First-principles data

- Ni(IO3)2·2H2O (No. 61): r²SCAN+rVV10 formation energy -0.78 eV/atom; vs lab value: formation enthalpy -263.9 kcal/mol for Ni(IO3)2(H2O)2 (β, 298 K)